Calculations on HfZrTi2O8 [P2] with PBE0 (remark: doubtful: it includes the strain energy of another functional's geometry) yield an E_mix (ref. HfTiO₄ and ZrTiO₄, both P2/c) of 0.184 meV per atom.
With GGA-PBEsol, we obtain for L12 MnPt3 [Pm-3m] an a of 3.873 Å, a density of 18.30 g/cm³, an average distance from each atom to its closest neighbor of 2.739 Å and a shortest interatomic distance of 2.739 Å. Experiment gives MnPt3 (Pm-3m) a = 3.89 Å (Cu3Au type, X-ray diffraction).